DFT results

Q: What does HSE06-D3(BJ)//r2SCAN+rVV10 give for the reaction O-H* + Si(OH)(OtBu)3 → O-Si(OH)(OtBu)2* + tBuOH (Si(OH)(OtBu)3 = tris(tert-butoxy)(hydroxy)silane) on amorphous SiO$_2$ surface with an OH density of 4.1 nm⁻² (A = 1.45 nm² per cell) (remark: r2SCAN+rVV10 missed its lab check on barriers; one patch of a glass that a learned potential made; the slab has a lower form)?
A: The activation energy from the adsorbed state is 1.48 eV and the TS energy relative to separated reactants is -0.15 eV.

Task: estimate the optB88-vdW//rev-vdW-DF2 result for H–Si bond scission of SiH* to H* + Si* over Ru(10$\bar{1}$1) (remark: not checked against measurements).
Answer: reaction energy with each species adsorbed separately -0.27 eV

Task: estimate the LAK on r2SCAN geometries result for a Zn atom (bonded to 5 O at 1.96 to 2.29 Å) in amorphous multicomponent oxide with In, Ga and Zn cations in a mole ratio of 2:1:2 (quenched sample no. 1, free of defects) (remark: such values missed their lab check; a learned potential made the glass).
Answer: ⁶⁷Zn quadrupolar coupling constant C_Q -26.0 MHz

Q: What does r2SCAN+rVV10 give for the reaction Mo(NtBu)2(NMe2)2 → Mo(NtBu)(NMe2)2* + NtBu* (Mo(NtBu)2(NMe2)2 = bis(tert-butylimido)bis(dimethylamido)molybdenum) at a full inhibitor layer of (dimethylamino)trimethylsilane (bound by SiMe3(NMe2) → SiC5H14N* + ½ H2; 2.0 per nm²), less one molecule per cell, on clean molybdenum (110) surface (A = 1.54 nm² per cell) (remark: the inhibitors move aside, over an unknown barrier)?
A: The shorter reacting Mo-N distance at the transition state is 2.20 Å, the larger reactive Mo-N separation at the transition state is 2.71 Å and the reacting Mo–Mo distance in the transition state is 2.94 Å.

Q: What does rev-vdW-DF2 give for SiH on Si-terminated TiSi(210) (b < c < a setting)?
A: The q$_{Bader}$(ads) is -0.36 e, the change in work function due to adsorption of one adsorbate per 0.97 nm² is 0.09 eV and the largest harmonic frequency of the adsorbed species is 1699 cm-1.

Q: What does r2SCAN-D4//ωB97X-D3(BJ) give for the gas-phase dissociation GaBr → Ga + Br (remark: not checked against measurements)?
A: The energy required to break the bond at T = 0 K is 4.25 eV.

Q: What does B2GP-PLYP-D3(BJ)//ωB97X-D3(BJ) give for the gas-phase dissociative ionization e⁻ + TaCl5(NCMe) → TaCl4(NCMe)⁺ + Cl + 2 e⁻ (NCMe: acetonitrile) (remark: not checked against measurements)?
A: The thermodynamic threshold (T = 0 K) is 10.03 eV.

Task: estimate the ωB97M-V//ωB97X-D3(BJ) result for the breakup of the free negative ion ClCN⁻ into CN⁻ and Cl fragments (parent molecule: cyanogen chloride) (remark: not checked against measurements).
Answer: dissociation energy D_0 1.40 eV

Task: estimate the LAK on r2SCAN geometries result for an O atom (bonded to 1 Ga and 2 Zn at 1.81 to 1.99 Å) in amorphous Ga-Zn-O with Ga:Zn = 1:2 (quenched sample no. 2, free of defects) (remark: such values missed their lab check; a learned potential made the glass; the sign means little, as η is near 1).
Answer: ¹⁷O quadrupolar coupling constant C_Q -2.82 MHz

Task: estimate the r²SCAN result for an O atom (bonded to 1 Ga and 3 Zn; 3.02 Å from the defect) at interstitial H (charge -1; as a hydroxyl; nearest metals Ga at 2.4 Å, Zn at 2.5 Å, Ga at 2.5 Å, Zn at 2.7 Å and Zn at 2.8 Å) in amorphous InGaZnO$_4$ generated with a cooling rate of 3 K/ps (remark: not checked against measurements; a learned potential made the glass; it may ionize in a larger cell; metals trap two of the electrons, and in HSE06 such forms are almost never as stable as charge +1; includes a lasting rearrangement of the glass; without the cell's charged background, about 0.2 eV higher per unit of positive charge; with the core hole its sign may differ).
Answer: O 1s XPS binding energy shift (initial-state approximation) referenced to the mean of all O sites in the defect-free film 0.12 eV and initial-state chemical shift of the O 1s XPS binding energy from the same atom's defect-free value 0.00 eV

Task: estimate the r2SCAN-D4//ωB97X-D3(BJ) result for the gas-phase dissociative electron attachment e⁻ + ZnEt2(NCMe) → ZnEt(NCMe)⁻ (as loosely held pieces) + C2H5 (NCMe: acetonitrile) (remark: not checked against measurements).
Answer: thermodynamic threshold (T = 0 K) 1.65 eV

Task: estimate the r2SCAN+rVV10 result for tetrakis(dimethylamido)hafnium adsorbed on a full inhibitor layer of trimethoxy(phenyl)silane (bound by SiPh(OMe)3 → SiC9H13O3* + ½ H2; 1.3 per nm²) on clean tungsten (110) surface (A = 1.48 nm² per cell).
Answer: d(H_ads–W_surf), shortest 2.92 Å, vertical distance of the precursor's Hf above the undisturbed layer's highest heavy atom 0.8 Å and net Bader charge of the adsorbed molecule -0.02 e